pristine fcc Cu, T = 0 K, pulled ⊥ (221), fixed transverse lattice, no shear, minimal cell (no slip possible), σ > 0 in tension by DFT (r2SCAN) => normal stress under 30% tensile strain 22.4 GPa, normal stress under 33% tensile strain 21.5 GPa